Simulation summary

compound & system & theory & remark & core-level Ti 2p3/2 binding energy (from the Fermi level, calibrated to one measured line) [eV] \\
\hline
bare Cu(111) surface & Ti atom (bonded to 4 O) of intact adsorbed Ti(OiPr)4, coverage 0.67 per nm² & r2SCAN ΔSCF on r2SCAN+rVV10 geometries & its lab check passed, but had no case like this; its calibration, in a metal, may not carry over; less sure for a transition metal in a compound & 456.39 \\